Computed values

tetragonal (P42/nmc) ZrO2 with Al on 6.25% of the cation sites and compensating vacancies on 1.56% of the O sites, clamped to the polar phase's (111) plane at -2% biaxial strain, in its own lowest orientation, one quasi-random Zr30Al2O63 cell by r2SCAN+rVV10 -> ρ 5.927 g/cm³, effective polar-mode frequency 209 cm^-1
gaseous LaCl2, name: lanthanum dichloride by ωB97M-V//ωB97X-D3(BJ) -> La 6s contribution to the hole orbital after ionisation without geometry relaxation 55 %, La 5d contribution to the hole orbital after ionisation without geometry relaxation 35 %, fraction of the vertically ionized orbital outside the occupied free-atom shells 9 %, RMS radius of the vertically ionized orbital 2.2 Å
polar Pca2₁ orthorhombic Hf₀.₅Zr₀.₅O₂, (011) growth plane, -3% biaxial strain, disorder represented by a single quasi-random Hf₁₆Zr₁₆O₆₄ supercell by r2SCAN+rVV10 -> crystal volume per cation-sublattice site 32.46 Å³, ⟨δ_polar⟩ of the anions from fluorite sites 0.300 Å, mean of the two in-plane normal stresses (positive in tension) -12.2 GPa
Ti at the (11-24)[1-100] symmetric tilt grain boundary in hcp Ru, most stable site, one solute atom per 0.65 nm² by r2SCAN meta-GGA -> r_min(Ti–Ru) measured from the solute 2.73 Å, net atomic charge of the Ti solute (Bader) 1.45 e, Ti solute Voronoi volume 15.8 Å³
Al-substituted 3C-SiC (F-43m) at a doping level of 1.8×10²¹ atoms/cm³ (3.7% of Si lattice positions), neutral dopants in a periodic supercell, undoped r2SCAN lattice parameters, without SOC by HSE06 on r2SCAN geometries (remark: not checked against measurements) -> Fermi level position below the VBM in a rigid-band model of the undoped host with the same number of holes 0.185 eV, DOS at the Fermi level in the rigid-band approximation (undoped host, same hole density) 1.3e+22 per eV per cm³
amorphous Al₂O₃ surface with an OH density of 7.2 nm⁻², reaction O-H* + Hf(NMe2)4 → O-Hf(NMe2)3* + HNMe2 (Hf(NMe2)4 = tetrakis(dimethylamido)hafnium) at a full inhibitor layer of aniline (bound by aniline + OH* → C6H6N* + H2O; 4.5 per nm²), A = 1.11 nm², P = 10 Pa by transition-state theory on HSE06-D3(BJ)//r2SCAN+rVV10 (remark: not checked against measurements; from a constrained structure, not a true saddle; one patch of a glass that a learned potential made; the slab has a lower form; with estimated vibrations) -> log10 of the surface reaction rate constant relative to the adsorbed state, k in s⁻¹, T = 250 °C -86.6
TiN(111), with a full layer of O in the places of the next N, and H on one O in three, reaction O-H* + hexyne → O-(hexyne·H)* (hexyne = 3-hexyne), 0.93 nm² cell by RPBE//r2SCAN+rVV10 (remark: not checked against measurements) -> reaction energy to the adsorbed products, relative to the separated reactants -0.22 eV
gas-phase reaction HfCp2Cl2 + SiF(OH)(OSiH3)2 → Hf(OSiF(OSiH3)2)Cp2Cl + HCl, second reactant: a molecular model of a silanol beside a fluoride; surface modeled: silica by ωB97M-V//ωB97X-D3(BJ) (remark: not checked against measurements) -> ΔH of reaction at 298 K -7.1 kJ/mol, reaction Gibbs energy Δ_rG at 100 °C and 1 bar 20.7 kJ/mol, reaction Gibbs energy Δ_rG at 200 °C and 1 bar 28.3 kJ/mol, reaction Gibbs energy Δ_rG at 300 °C and 1 bar 35.9 kJ/mol, reaction Gibbs energy Δ_rG at 400 °C and 1 bar 43.4 kJ/mol